Q: What does PBEsol+U give for Sc<sub>3</sub>NO<sub>3</sub> (space group #166)?
A: The direction-averaged hole mass m<sub>h</sub> (harmonic mean) is 0.797 m0.

Task: estimate the SCAN result for Fe<sub>6</sub>PtNi (space group #123).
Answer: N(E) within ~0.2 eV of E<sub>F</sub> 0.621 states/eV per atom, spin polarization ratio near the Fermi energy -62.34 % and largest atomic spin magnetic moment 2.956 Bohr magnetons

Q: What does DFT-r2SCAN give for Cs<sub>2</sub>AuPCl<sub>6</sub> (space group #123)?
A: The density is 4.239 g/cm3, the avg. NN distance r<sub>NN</sub> is 2.684 Å, the lattice constant a is 5.018 Å, the cell parameter along the c axis is 10.99 Å and the Cl-site bond length averaged over the 2 nearest neighbours is 2.589 Å.

Q: What does DFT-PBE give for PbSbAsO<sub>6</sub> (space group #149) ((0001) in-plane biaxial strain of +2%)?
A: The lowest Γ-point phonon frequency excluding acoustic modes (imaginary reported as negative) is 70.52 cm-1, the relative permittivity ε<sub>r</sub> (electronic contribution, averaged over directions) is 4.697, the mean long-wavelength refractive index is 2.167 and the optical birefringence (extraordinary minus ordinary) is -0.080.

Task: estimate the DFT-PBE result for BaPbTi<sub>2</sub>O<sub>6</sub> (space group #107) ((110) in-plane biaxial strain of -1%) (remark: without LO-TO splitting).
Answer: highest optical phonon frequency at Γ 787 cm-1

Q: What does MACE-MPA-0 (machine-learned potential) give for InAlPSb (space group #25) (lattice fixed to that of InGaPSb)?
A: The modulus of rigidity (Hill average) is 25.21 GPa, the Young's modulus (Voigt–Reuss–Hill average) is 65.77 GPa, the Poisson's ratio (Voigt–Reuss–Hill average) is 0.304, the v<sub>L</sub> (polycrystal) is 4.530 km s⁻¹, the speed of sound (shear waves, polycrystal) is 2.403 km s⁻¹ and the Debye temperature Θ<sub>D</sub> from the average sound velocity is 263.3 K.

Task: estimate the GLLB-SC result for InAlO<sub>3</sub> (space group #146) ((0001) in-plane biaxial strain of +1.5%).
Answer: m<sub>e</sub>* 0.34 m0

Task: estimate the DFT-HSE06 result for Cu<sub>2</sub>PbP<sub>2</sub>Cl<sub>2</sub> (space group #42).
Answer: calculated E<sub>g</sub> 0.00 eV

Task: estimate the DFT-PBE result for Li2PtOsO6 (space group R-3).
Answer: lattice constant a 5.137 Å, cell parameter along the c axis 13.35 Å, density 8.085 g/cm3, avg. NN distance r<sub>NN</sub> 1.926 Å, shortest bond length from Os to its first coordination sphere 1.926 Å and longest Os bond length in the first coordination shell 1.926 Å

Task: estimate the DFT-r2SCAN result for Ta<sub>2</sub>NbCN<sub>2</sub> (space group #8) (Cm-type order, 67% pairs of dissimilar atoms).
Answer: N(E) within ~0.4 eV of E<sub>F</sub> 0.220 states/eV per atom

Q: What does rev-vdW-DF2 give for InGaSe2 (space group P3m1) (-3% uniaxial strain along [11-20])?
A: The direction-averaged hole mass m<sub>h</sub> (harmonic mean) is 0.157 m0, the E(ε) − E(0) is 5.419 meV/atom and the uniaxial stress (tension positive) is -2.118 GPa.

Q: What does AM05 give for RuAl<sub>2</sub>Co (space group #225) (remark: doubtful)?
A: The N(E) within ~0.2 eV of E<sub>F</sub> is 0.528 states/eV per atom.

Q: What does SevenNet-0 (machine-learned potential) give for WMoIrPt (space group #25)?
A: The lowest Γ-point phonon frequency excluding acoustic modes (imaginary reported as negative) is 56.22 cm-1.

Task: estimate the RPBE result for B2 CuTi (space group #221) (remark: doubtful).
Answer: magnetization M 0.45 Bohr magnetons per atom

Task: estimate the r2SCAN+D3(BJ) result for vanadium(III) oxychloride (space group #59) ((001) in-plane biaxial strain of +0.75%).
Answer: largest atomic spin magnetic moment 1.530 Bohr magnetons, E(ε) − E(0) 1.145 meV/atom and ⟨σ<sub>∥</sub>⟩ (tension positive) 1.478 GPa
In the lab, unstrained VOCl (orthorhombic, Pmmn) shows an ordered moment of 1.48 μB (for V, 4 K).

Q: What does DFT (LDA) give for NaSbTe<sub>2</sub> (space group #166) (+1.2% axial strain in the [0001] direction)?
A: The m<sub>e</sub>* is 0.13 m0.